{"compound": "tetragonal niobium monoarsenide (NbAs)", "space_group": "I4_1md, No. 109", "system": "Cd_Nb center, sublattice concentration 1/18", "method": "HSE06", "calculated energy gap between occupied and unoccupied states [eV]": 0.000}
{"compound": "trigonal W2STe3", "space_group": "P-3m1, No. 164", "system": "Ta_W center (next to 6 Te), sublattice concentration 1/12", "method": "HSE06", "calculated energy gap between occupied and unoccupied states [eV]": 0.000}
{"compound": "tetragonal cuprous mercuric iodide (Cu2HgI4)", "space_group": "P-42m, No. 111", "system": "neutral Hg_I center, simulation box of 28 atoms", "method": "HSE06", "calculated energy gap between occupied and unoccupied states [eV]": 0.000}
{"compound": "K2NaCoN6O12", "space_group": "Fm-3", "system": "neutral H interstitial, 44-atom cell", "method": "LDA", "calculated energy gap between occupied and unoccupied states [eV]": 0.732}